## Ru6Pt (#166)
SCAN+rVV10 results
remark: doubtful: it includes the strain energy of another functional's geometry
formation energy per atom: 0.09 eV per atom

## BaMgS2, thin (001)-oriented layer, about 9 Å thick, orientation given in the ordered crystal's axes, with strontium in place of the outermost barium
WC results
E_vac − E_VBM: 4.47 eV

## FrCdI3 (C2/m)
r2SCAN results
electron effective mass: 0.36 m0

## La2Pd5Si2 (#123)
r2SCAN+SOC results
DOS near E_F (about ±0.4 eV): 0.447 states/eV per atom

## Ag2CdSiS4 (Pmn21), Ge substituting for Si, 1 in 4
PBEsol+D3 results
remark: doubtful: it includes the strain energy of another functional's geometry
substitutional energy: 1.12 eV

## (11-20)-oriented NiB4 surface (#166), 7.2 Å thick
HSE06 results
DOS near E_F (about ±0.2 eV): 0.112 states/eV per atom

## Ga2SnBi2 (#139), antimony at the bismuth position (Sb_{Bi}), 1-in-10 replacement
r2SCAN results
remark: doubtful: it includes the strain energy of another functional's geometry
substitutional energy: 0.04 eV

## (100)-oriented Mg2Zn2Al surface (#127), 9.9 Å thick
PBEsol results
surface energy γ: 1.06 J/m²

## (11-20)-oriented La2Pt3NiIn2 surface (#156), 9.1 Å thick
r2SCAN+rVV10 results
E_vac − E_F: 3.63 eV

## MgHf2C (R-3m)
HSE06 results
DOS near E_F (about ±0.4 eV): 0.345 states/eV per atom

## YbPt2B (P6222), (11-20) surface, 3.6 Å film
r2SCAN results
E_vac − E_F: 3.69 eV

## TaSn2S4Se2, Cl substituting for S (next to 3 Sn) in a sheet, 1 in 12
WC results
remark: doubtful
E_vac − E_F: 5.38 eV

## UPtGa (#189)
HSE06 results
net magnetization: 0.81 μ_B/atom
observed: saturation moment per atom = 0.4 μB (Fe2P type, polycrystal, 4.2 K, spontaneous moment)

## Ga3BAs4 (#1)
r2SCAN results
lattice constant a: 3.842 Å
cell length b: 6.666 Å
length of lattice vector c: 6.706 Å

## ZrTi2N4 (#63), antimony at the titanium position (Sb_{Ti}), 25% Sb doping
r2SCAN+D3(BJ) results
DOS near E_F (about ±0.4 eV): 0.126 states/eV per atom

## (010)-oriented GaAlB2P4 surface (#8), 8.7 Å thick
optB88-vdW results
calculated electronic band gap: 0.90 eV